DFT results

* Rb2PaTe3O12 [R-3m]: r2SCAN imaginary part of the interband dielectric function at 0.5 eV 0.00, imaginary part of the interband dielectric function at 0.75 eV 0.00, imaginary part of the interband dielectric function at 1 eV 0.00, imaginary part of the interband dielectric function at 1.25 eV 0.01, imaginary part of the interband dielectric function at 1.5 eV 0.05, imaginary part of the interband dielectric function at 2 eV 0.24
* NiZnP [F-43m]: r2SCAN imaginary part of the interband dielectric function at 3 eV 15, imaginary part of the interband dielectric function at 5 eV 11
* Cr4RuRh [F-43m]: r2SCAN imaginary part of the interband dielectric function at 3 eV 26, imaginary part of the interband dielectric function at 5 eV 11
* Pt3Cu3Zn2 [Pmmm]: r2SCAN imaginary part of the interband dielectric function at 3 eV 11, imaginary part of the interband dielectric function at 5 eV 6.2
* Ca6In5Al [Cmmm]: r2SCAN imaginary part of the interband dielectric function at 3 eV 8.3, imaginary part of the interband dielectric function at 5 eV 5.3
* Sc2W3Si4 [P2_1/c]: r2SCAN imaginary part of the interband dielectric function at 3 eV 15, imaginary part of the interband dielectric function at 5 eV 9.9
* Rh5Ga2Ge [Pbam]: r2SCAN imaginary part of the interband dielectric function at 3 eV 13, imaginary part of the interband dielectric function at 5 eV 7.6
* Sc2MgHf [P4/mmm]: r2SCAN imaginary part of the interband dielectric function at 3 eV 12, imaginary part of the interband dielectric function at 5 eV 4.9
* MgZr2Pt9 [P4/mmm]: r2SCAN imaginary part of the interband dielectric function at 3 eV 23, imaginary part of the interband dielectric function at 5 eV 8.7
* NpFeRh2 [P4/mmm]: r2SCAN imaginary part of the interband dielectric function at 3 eV 17, imaginary part of the interband dielectric function at 5 eV 15
* Hf4AlC2S [P-6m2]: r2SCAN imaginary part of the interband dielectric function at 0.5 eV 38, imaginary part of the interband dielectric function at 0.75 eV 36, imaginary part of the interband dielectric function at 1 eV 28, imaginary part of the interband dielectric function at 1.25 eV 20, imaginary part of the interband dielectric function at 1.5 eV 21, imaginary part of the interband dielectric function at 2 eV 15
* HfZn2In [P4/mmm]: r2SCAN imaginary part of the interband dielectric function at 0.5 eV 17, imaginary part of the interband dielectric function at 0.75 eV 18, imaginary part of the interband dielectric function at 1 eV 18, imaginary part of the interband dielectric function at 1.25 eV 19, imaginary part of the interband dielectric function at 1.5 eV 17, imaginary part of the interband dielectric function at 2 eV 23